Computed values

(11-20)-oriented Cd3MgS3Se surface (#156), 10.4 Å thin film by DFT (LDA) => conduction band minimum below the vacuum level 4.40 eV
(110)-oriented AlZnY2 surface (#123), 10.0 Å thin film by DFT-HSE06 (remark: doubtful: it includes the strain energy of another functional's geometry) => specific surface energy 1.20 J m⁻²
Mo2Nb3HfN6 (#156), substitutional oxygen on the nitrogen site (O_{N}) (site 5 of 6), doped with 16.7% oxygen by DFT-r2SCAN => a-axis length 2.962 Å, unit-cell parameter c 17.29 Å, atomic volume change ΔΩ/Ω0 3.394 %
(111)-oriented CaF2-type UN2 surface, 12.1 Å thin film by DFT-PBEsol => conduction band minimum below the vacuum level 4.65 eV
Zr2Al4C5 (#166) by r²SCAN+D3(BJ) => density of states N(E) averaged over approximately EF ± 0.4 eV 0.138 states/eV per atom
Ga8Te3Se5 (#8), two-dimensional crystal, 1 layer thick by PBEsol+D3 (remark: doubtful: it includes the strain energy of another functional's geometry) => formation enthalpy -0.38 eV atom⁻¹
(110)-oriented In3Sr2Ba surface (#123), 8.6 Å thin film by optB88-vdW (remark: doubtful: it includes the strain energy of another functional's geometry) => specific surface energy 0.61 J m⁻²
BiBaSbB2O7 (#146) by DFT-HSE06 => atomic volume 14.2 Å³ per atom
Sr8Sb5Te (#82), neutral strontium-site vacancy (V_{Sr}) (site 1 of 2), pure-element reservoirs, 28-atom supercell by SevenNet-l3i5 (machine-learned potential) => defect formation enthalpy ΔHf 2.49 eV
Rb4FrH5 (#71), substitutional oxygen on the hydrogen site (O_{H}) (site 1 of 3), substituted fraction x = 1/15 by r²SCAN+D4 => total spin magnetic moment of the cell 1 Bohr magnetons, maximum spin magnetic moment on a single atom 0.831 Bohr magnetons
Bi6PbPtI12 (#148), substitutional chlorine on the iodine site (Cl_{I}) (2-fold site), substituted fraction x = 1/24 by PET-OMAD-S+D3(BJ) (machine-learned potential) => substitution energy E_sub -0.25 eV
Th3N4 (#166), neutral nitrogen interstitial (N_{i}), simulation box of 28 atoms by r²SCAN+rVV10 => total spin magnetic moment of the cell 1 Bohr magnetons, maximum spin magnetic moment on a single atom 0.186 Bohr magnetons